Simulation summary

| compound | space group | system | theory | remark | result | measured |
|---|---|---|---|---|---|---|
| Sn5SiGe6 | P3m1 | +2% biaxial strain parallel to (11-20) | PBEsol | - | a-axis lattice constant 4.274 Å; lattice parameter c 21.60 Å; D_calc 5.228 g/cm3; average nearest-neighbour interatomic distance 2.578 Å; shortest Si nearest-neighbour distance 2.541 Å; maximum first-shell Si–neighbour separation r_max 2.626 Å | - |
| cubic ZrO2 | Fm-3m | - | PBEsol | - | formation energy -3.51 eV per atom | ZrO2 (phase not stated): formation enthalpy = -266 kcal/mol, or -3.84 eV/atom |
| NiAs-type NiTe | P6_3/mmc | - | LDA | - | lowest Γ-point phonon frequency excluding acoustic modes (imaginary reported as negative) 103.7 cm⁻¹ | - |
| Pb2ZrTaO6 | Fm-3m | - | MACE-MPA-0 (machine-learned potential) | without LO-TO splitting | highest-frequency Γ mode without LO–TO splitting 673 cm⁻¹ | - |
| CuGaAsCl | I212121 | -0.8% biaxial strain in the (100) plane | PBE | doubtful: the gap is so narrow that the bands may be inverted | electron effective mass 0.08 m_e | - |
| Na3Fe3NiO8 | R-3m | - | PBEsol | doubtful | mean atomic volume 9.9 Å3/atom | - |
| MgGeNP | P3m1 | - | LAK | - | electron effective mass 0.34 m_e | - |
| La2MnTiO6 | P4/mmm | - | CHGNet 0.3.0 (machine-learned potential) | - | lowest Γ-point phonon frequency excluding acoustic modes (imaginary reported as negative) -164.3 cm⁻¹ | - |